* clean Ti(0001), surface Ti atom (bonded to H and 9 Ti, and to C and Si of the adsorbate; 0.3 Å below the adsorbate-free surface's top heavy atom; one of 2 alike) beside reacted SiMe3Cl (split into C3H7Si (on Ti), 2 × H (on Ti) and Cl (on Ti)), adsorption density 0.84 nm⁻²: r2SCAN+rVV10 (remark: other products may be lower) d_Ti-H 1.99 Å, smallest bonded Ti–Ti distance 2.67 Å, maximum Ti–Ti bond length 2.99 Å, r(Ti_surf–C_ads) 2.24 Å, r(Ti_surf–Si_ads) 2.62 Å
* bare C54-TiSi2(001), surface Ti atom (bonded to H and 8 Si, and to C and Si of the adsorbate; level with the adsorbate-free surface's top heavy atom) beside reacted SiMe3(OMe) (split into C3H9Si (on Si and Ti) and CH3O (on Ti)), coverage 0.64 per nm²: r2SCAN+rVV10 (remark: the thin slab distorts; the surface is metastable, as it has a lower form; other products may be lower) d_Ti-H 2.13 Å, shortest Ti–Si bond length 2.55 Å, longest Ti–Si bond length 2.90 Å, r(Ti_surf–C_ads) 2.59 Å, r(Ti_surf–Si_ads) 2.90 Å